crystal & symmetry & theory & remark & highest phonon wavenumber at q = 0 (without LO–TO splitting) [cm^-1] \\
\hline
Al1 Ga2 Ni4 Y1 & R$\bar{3}$m & PBEsol & without LO-TO splitting & 404 \\
I1 Na1 O6 Pt1 & P312 & PBEsol & without LO-TO splitting & 651 \\
In1 N4 Sc2 Y1 & Pmmm & PBEsol & without LO-TO splitting & 604 \\
In1 Mg1 Ni1 Pt1 & F$\bar{4}$3m & PBEsol & without LO-TO splitting & 274 \\
TiAu2Ga & P4/mmm & PBEsol & without LO-TO splitting & 230 \\
Al2 Co2 Ti1 & R3m & PET-OMat-S (machine-learned potential) & without LO-TO splitting & 334 \\
ZnCd4Se2Te3 & Cm & PET-MAD-S 1.6 (machine-learned potential) & without LO-TO splitting & 198 \\
Au1 Ba1 Sn1 & Pnma & PET-OMat-S (machine-learned potential) & without LO-TO splitting & 127 \\
Ga2 Mg3 O6 & R3m & MACE-MPA-0 (machine-learned potential) & without LO-TO splitting & 615 \\
Cs5AuO2Te & P4/mmm & SevenNet-l3i5 (machine-learned potential) & without LO-TO splitting & 521 \\
Cl2 F2 K1 Ti1 & P4/mmm & MACE-MPA-0 (machine-learned potential) & without LO-TO splitting & 420 \\
Pd1 Sc3 & Cmcm & PET-OMat-S (machine-learned potential) & without LO-TO splitting & 214 \\